We ran PBEsol on MoRuHg (I4mm) and found that its atomic volume is 16.3 Å^3/atom. When Fe₃MnB₂ (Fmm2) is calculated with PBEsol, the atomic volume is 8.6 Å^3/atom.